{"formula": "RuO₂(110)/1L-GaS", "xc": "r2SCAN+rVV10", "rigid work of separation [J/m2]": 0.345, "interfacial separation d_int [Å]": 2.43, "contact work function [eV]": 5.48, "change in E_vac after adding the 2D layer [eV]": -0.0794}